Simulation summary

We ran DFT-r2SCAN on FeLaGe<sub>3</sub> (I4mm) and found that its rigidity modulus is 52 GPa and its Young's modulus (Y) is 129 GPa.